Computed values

r2SCAN+rVV10 gives CaPb₂O₂Br₂ (space group Pnma) a magnetic moment per atom of 0.0 Bohr magnetons per atom.

r2SCAN+rVV10 gives GeSi₇ (space group I4̄2m) a magnetic moment per atom of 0.0 Bohr magnetons per atom.